DFT results

We ran PBE0-D3(BJ)/SMD//B3LYP-D4 with no outer waters on the aqueous conversion of [Ce(HO2)2(H2O)5]²⁺ (distorted tricapped trigonal prismatic, singlet, ligand bound by 2 O and 2 OH, protonated at coordinated O ×2) to [Ce(HO2)2(H2O)6]²⁺ (bicapped square antiprismatic, singlet, ligand bound by 2 O and 2 OH, protonated at coordinated O ×2) (balanced by liquid water; ligand, in any protonation state: peroxide) (remark: not checked against measurements) and found that its ΔG°(25 °C) is 7.7 kJ mol⁻¹.
When the aqueous conversion of [Ni(OH)3(H2O)3]⁻ (distorted octahedral, triplet) to [Ni(OH)3(H2O)]⁻ (tetrahedral, triplet) (any H2O consumed or released counted as liquid water) is calculated with PBE0-D3(BJ)/SMD//B3LYP-D4 with no outer waters (remark: not checked against measurements), the ΔG°(25 °C) is -13.5 kJ mol⁻¹.
We ran r2SCAN-D4/SMD//B3LYP-D4 with no outer waters on the aqueous conversion of [Si(C4H4O5)(OH)2(H2O)] (trigonal bipyramidal, singlet, ligand bound by 1 alcohol O and 1 carboxyl O, protonated at carboxyl O) to [Si(C4H5O5)(OH)3] (tetrahedral, singlet, ligand bound by 1 alcohol O, protonated at carboxyl O ×2) (balanced by liquid water; ligand, in any protonation state: L-malate) (remark: not checked against measurements) and found that its ΔG°(25 °C) is -11.3 kJ mol⁻¹.
We ran r2SCAN-D4/SMD//B3LYP-D4 with no outer waters on the aqueous conversion of [Co(C2H8N2)2(H2O)2]²⁺ (octahedral, quartet, ligand bound by 4 amine N) to [Co(C2H8N2)2(H2O)2]²⁺ (octahedral, doublet, ligand bound by 4 amine N) (ligand, in any protonation state: ethylenediamine) (remark: not checked against measurements) and found that its ΔG°(25 °C) is -8.8 kJ mol⁻¹.
We ran LC-ωPBE-D3(BJ)/SMD//B3LYP-D4 with no outer waters on the aqueous conversion of [Ni(CH2N5)(OH)(H2O)4] (octahedral, triplet, ligand bound by 1 ring N) to [Ni(CH2N5)(OH)(H2O)3] (trigonal bipyramidal, triplet, ligand bound by 1 ring N) (balanced by liquid water; ligand, in any protonation state: 5-aminotetrazolate) (remark: not checked against measurements) and found that its ΔG°(25 °C) is 7.1 kJ mol⁻¹.
We ran LC-ωPBE-D3(BJ)/SMD//B3LYP-D4 with no outer waters on the aqueous conversion of [ZnCl2(H2O)2] (tetrahedral, singlet) to [ZnCl2(H2O)4] (octahedral, singlet) (balanced by liquid water) (remark: not checked against measurements) and found that its ΔG°(25 °C) is 35.0 kJ mol⁻¹.
When the aqueous conversion of [Ga(C2HO4)(H2O)5]²⁺ (octahedral, singlet, ligand bound by 1 carboxyl O, protonated at carboxyl O) to [Ga(C2HO4)(H2O)4]²⁺ (octahedral, singlet, ligand bound by 2 carboxyl O, protonated at carboxyl O) (balanced by liquid water; ligand, in any protonation state: oxalate) is calculated with ωB97M-V/SMD//B3LYP-D4 with 12 explicit outer waters and a learned potential's vibrations (remark: not checked against measurements; unsure by about 10 kJ/mol), the ΔG°(25 °C) is 34.0 kJ mol⁻¹.
When the aqueous conversion of [AlF3(OH)]⁻ (tetrahedral, singlet) to [AlF3(OH)(H2O)]⁻ (trigonal bipyramidal, singlet) (any H2O consumed or released counted as liquid water) is calculated with ωB97M-V/SMD//B3LYP-D4 with no outer waters (remark: not checked against measurements), the ΔG°(25 °C) is 25.3 kJ mol⁻¹.
We ran ωB97M-V/SMD//B3LYP-D4 with no outer waters on the aqueous conversion of [Co(C10H12N2O8)(H2O)]²⁻ (capped trigonal prismatic, quartet, ligand bound by 2 amine N and 4 carboxyl O) to [Co(C10H12N2O8)(H2O)]²⁻ (octahedral, quartet, ligand bound by 2 amine N and 3 carboxyl O) (ligand, in any protonation state: ethylenediaminetetraacetate) (remark: not checked against measurements) and found that its ΔG°(25 °C) is 3.2 kJ mol⁻¹.
We ran PBE0-D3(BJ)/SMD//B3LYP-D4 with no outer waters on the aqueous conversion of [Co(C2H4NO2)(H2O)4]⁺ (octahedral, quartet, ligand bound by 1 amine N and 1 carboxyl O) to [Co(C2H4NO2)(H2O)5]⁺ (octahedral, quartet, ligand bound by 1 carboxyl O) (balanced by liquid water; ligand, in any protonation state: glycinate) (remark: not checked against measurements) and found that its ΔG°(25 °C) is 40.3 kJ mol⁻¹.
We ran PBE0-D3(BJ)/SMD//B3LYP-D4 with no outer waters on the aqueous conversion of [MoCl2(OH)3(H2O)]⁻ (distorted octahedral, triplet) to [MoCl2(OH)3]⁻ (trigonal bipyramidal, triplet) (any H2O consumed or released counted as liquid water) (remark: not checked against measurements) and found that its ΔG°(25 °C) is -15.9 kJ mol⁻¹.
We ran PBE0-D3(BJ)/SMD//B3LYP-D4 with no outer waters on the aqueous conversion of [Ni(C7H3NO4)(H2O)3] (octahedral, triplet, ligand bound by 2 carboxyl O and 1 ring N) to [Ni(C7H3NO4)(H2O)4] (octahedral, triplet, ligand bound by 1 carboxyl O and 1 ring N) (balanced by liquid water; ligand, in any protonation state: dipicolinate) (remark: not checked against measurements) and found that its ΔG°(25 °C) is 18.1 kJ mol⁻¹.
When the aqueous conversion of [Ag(C2H8N2)(H2O)2]⁺ (tetrahedral, singlet, ligand bound by 2 amine N) to [Ag(C2H8N2)(H2O)]⁺ (T-shaped, singlet, ligand bound by 2 amine N) (balanced by liquid water; ligand, in any protonation state: ethylenediamine) is calculated with ωB97M-V/SMD//B3LYP-D4 with 12 explicit outer waters and a learned potential's vibrations (remark: not checked against measurements; unsure by about 10 kJ/mol), the ΔG°(25 °C) is 0.0 kJ mol⁻¹.
When the aqueous conversion of [Sc(C2H6O7P2)(H2O)5]⁺ (capped trigonal prismatic, singlet, ligand bound by 2 phosphoryl O, protonated at alcohol O and phosphoryl O ×2) to [Sc(C2H6O7P2)(H2O)6]⁺ (square antiprismatic, singlet, ligand bound by 2 phosphoryl O, protonated at alcohol O and phosphoryl O ×2) (balanced by liquid water; ligand, in any protonation state: 1-hydroxyethane-1,1-diphosphonate) is calculated with r2SCAN-D4/SMD//B3LYP-D4 with no outer waters (remark: not checked against measurements), the ΔG°(25 °C) is 4.7 kJ mol⁻¹.
We ran LC-ωPBE-D3(BJ)/SMD//B3LYP-D4 with no outer waters on the aqueous conversion of [Fe(CN)3(H2O)3]⁻ (octahedral, quintet, ligand bound by 3 C) to [Fe(CN)3(H2O)2]⁻ (trigonal bipyramidal, quintet, ligand bound by 3 C) (balanced by liquid water; ligand, in any protonation state: cyanide) (remark: not checked against measurements; a species may have a lower form) and found that its ΔG°(25 °C) is -15.1 kJ mol⁻¹.
When the aqueous conversion of [Ce(C2H4NO2)(OH)(H2O)5]⁺ (distorted dodecahedral, doublet, ligand bound by 1 amine N and 1 carboxyl O) to [Ce(C2H4NO2)(OH)(H2O)4]⁺ (pentagonal bipyramidal, doublet, ligand bound by 1 amine N and 1 carboxyl O) (balanced by liquid water; ligand, in any protonation state: glycinate) is calculated with PBE0-D3(BJ)/SMD//B3LYP-D4 with no outer waters (remark: not checked against measurements), the ΔG°(25 °C) is -3.2 kJ mol⁻¹.
When the aqueous conversion of [WO2(C9H6NO)(OH)(H2O)] (distorted octahedral, singlet, ligand bound by 1 phenolic O and 1 ring N) to [WO2(C9H6NO)(OH)] (trigonal bipyramidal, singlet, ligand bound by 1 phenolic O and 1 ring N) (balanced by liquid water; ligand, in any protonation state: 8-hydroxyquinolinate) is calculated with r2SCAN-D4/SMD//B3LYP-D4 with no outer waters (remark: not checked against measurements), the ΔG°(25 °C) is 12.9 kJ mol⁻¹.
When the aqueous conversion of [Cu(C4H13N3)(H2O)]⁺ (roughly tetrahedral, singlet, ligand bound by 3 amine N) to [Cu(C4H13N3)(H2O)2]⁺ (seesaw, singlet, ligand bound by 2 amine N) (balanced by liquid water; ligand, in any protonation state: diethylenetriamine) is calculated with PBE0-D3(BJ)/SMD//B3LYP-D4 with no outer waters (remark: not checked against measurements), the ΔG°(25 °C) is 14.8 kJ mol⁻¹.
We ran PBE0-D3(BJ)/SMD//B3LYP-D4 with no outer waters on the aqueous conversion of [Fe(H2PO2)(H2O)5]²⁺ (octahedral, sextet, ligand bound by 1 O) to [Fe(H2PO2)(H2O)6]²⁺ (pentagonal bipyramidal, sextet, ligand bound by 1 O) (balanced by liquid water; ligand, in any protonation state: hypophosphite) (remark: not checked against measurements) and found that its ΔG°(25 °C) is 42.4 kJ mol⁻¹.
We ran ωB97M-V/SMD//B3LYP-D4 with no outer waters on the aqueous conversion of [Ru(C2H5O7P2)(OH)(H2O)3]⁻ (octahedral, doublet, ligand bound by 2 phosphoryl O, protonated at alcohol O and phosphoryl O) to [Ru(C2H6O7P2)(OH)2(H2O)2]⁻ (octahedral, doublet, ligand bound by 2 phosphoryl O, protonated at alcohol O and phosphoryl O ×2) (balanced by liquid water; ligand, in any protonation state: 1-hydroxyethane-1,1-diphosphonate) (remark: not checked against measurements) and found that its ΔG°(25 °C) is 0.2 kJ mol⁻¹.
When the aqueous conversion of [RuF(OH)5]²⁻ (octahedral, triplet) to [RuF(OH)5]²⁻ (octahedral, singlet) is calculated with PBE0-D3(BJ)/SMD//B3LYP-D4 with no outer waters (remark: not checked against measurements; a species may have a lower form), the ΔG°(25 °C) is 75.2 kJ mol⁻¹.
When the aqueous conversion of [Zn(C7H6N2)(OH)(H2O)2]⁺ (tetrahedral, singlet, ligand bound by 1 ring N, protonated at ring N) to [Zn(C7H5N2)(H2O)5]⁺ (octahedral, singlet, ligand bound by 1 ring N) (balanced by liquid water; ligand, in any protonation state: benzimidazole) is calculated with LC-ωPBE-D3(BJ)/SMD//B3LYP-D4 with no outer waters (remark: not checked against measurements), the ΔG°(25 °C) is 38.5 kJ mol⁻¹.
We ran LC-ωPBE-D3(BJ)/SMD//B3LYP-D4 with no outer waters on the aqueous conversion of [Zn(C4H4O4)(H2O)5] (octahedral, singlet, ligand bound by 1 carboxyl O) to [Zn(C4H4O4)(H2O)4] (octahedral, singlet, ligand bound by 2 carboxyl O) (balanced by liquid water; ligand, in any protonation state: succinate) (remark: not checked against measurements) and found that its ΔG°(25 °C) is -3.0 kJ mol⁻¹.
We ran PBE0-D3(BJ)/SMD//B3LYP-D4 with no outer waters on the aqueous conversion of [Ni(NH3)3(OH)(H2O)2]⁺ (octahedral, triplet) to [Ni(NH3)3(OH)]⁺ (square planar, singlet) (any H2O consumed or released counted as liquid water) (remark: not checked against measurements) and found that its ΔG°(25 °C) is 22.8 kJ mol⁻¹.
We ran PBE0-D3(BJ)/SMD//B3LYP-D4 with no outer waters on the aqueous conversion of [Ga(C4H4O5)(H2O)3]⁺ (octahedral, singlet, ligand bound by 1 alcohol OH and 2 carboxyl O, protonated at coordinated alcohol O) to [Ga(C4H4O5)(H2O)4]⁺ (octahedral, singlet, ligand bound by 1 alcohol O and 1 carboxyl O, protonated at carboxyl O) (balanced by liquid water; ligand, in any protonation state: L-malate) (remark: not checked against measurements) and found that its ΔG°(25 °C) is 3.2 kJ mol⁻¹.
When the aqueous conversion of [Ru(N2H4)(H2O)5]³⁺ (octahedral, doublet, ligand bound by 1 amine N) to [Ru(N2H5)(OH)(H2O)4]³⁺ (octahedral, doublet, ligand bound by 1 amine N, protonated at amine N) (balanced by liquid water; ligand, in any protonation state: hydrazine) is calculated with LC-ωPBE-D3(BJ)/SMD//B3LYP-D4 with no outer waters (remark: not checked against measurements), the ΔG°(25 °C) is -8.8 kJ mol⁻¹.
When the conversion of singlet octahedral [GaF<sub>3</sub>(OH)(H<sub>2</sub>O)<sub>2</sub>]⁻ to singlet trigonal bipyramidal [GaF<sub>3</sub>(OH)(H<sub>2</sub>O)]⁻ in aqueous solution (any H2O consumed or released counted as liquid water) is calculated with ωB97M-V/SMD//B3LYP-D4 with 12 explicit outer waters and a learned potential's vibrations (remark: not checked against measurements; unsure by about 10 kJ/mol), the ΔG°(25 °C) is 11.0 kJ mol⁻¹.
We ran ωB97M-V/SMD//B3LYP-D4 with no outer waters on the aqueous conversion of [ZrCl3(OH)(H2O)2] (distorted octahedral, singlet) to [ZrCl3(OH)(H2O)3] (capped trigonal prismatic, singlet) (any H2O consumed or released counted as liquid water) (remark: not checked against measurements) and found that its ΔG°(25 °C) is 20.8 kJ mol⁻¹.
We ran ωB97M-V/SMD//B3LYP-D4 with no outer waters on the aqueous conversion of [YF5(H2O)]²⁻ (octahedral, singlet) to [YF5(H2O)2]²⁻ (pentagonal bipyramidal, singlet) (any H2O consumed or released counted as liquid water) (remark: not checked against measurements) and found that its ΔG°(25 °C) is 16.0 kJ mol⁻¹.
When the aqueous conversion of [Ru(C6H6O7)(H2O)4]⁺ (octahedral, doublet, ligand bound by 1 alcohol O and 1 carboxyl O, protonated at carboxyl O ×2) to [Ru(C6H6O7)(H2O)3]⁺ (octahedral, doublet, ligand bound by 1 alcohol O and 2 carboxyl O, protonated at carboxyl O ×2) (balanced by liquid water; ligand, in any protonation state: citrate) is calculated with ωB97M-V/SMD//B3LYP-D4 with no outer waters (remark: not checked against measurements), the ΔG°(25 °C) is -9.6 kJ mol⁻¹.
When the aqueous conversion of [Cd(HO2)(H2O)5]⁺ (octahedral, singlet, ligand bound by 1 O, protonated at O) to [Cd(H2O2)(OH)(H2O)4]⁺ (octahedral, singlet, ligand bound by 1 OH, protonated at O and coordinated O) (balanced by liquid water; ligand, in any protonation state: peroxide) is calculated with r2SCAN-D4/SMD//B3LYP-D4 with no outer waters (remark: not checked against measurements; a structure keeps a stray imaginary mode), the ΔG°(25 °C) is -3.0 kJ mol⁻¹.
When the aqueous conversion of [Hf(SO4)2(H2O)4] (dodecahedral, singlet, ligand bound by 4 sulfuryl O) to [Hf(SO4)2(H2O)5] (square antiprismatic, singlet, ligand bound by 3 sulfuryl O) (balanced by liquid water; ligand, in any protonation state: sulfate) is calculated with PBE0-D3(BJ)/SMD//B3LYP-D4 with no outer waters (remark: not checked against measurements), the ΔG°(25 °C) is 12.3 kJ mol⁻¹.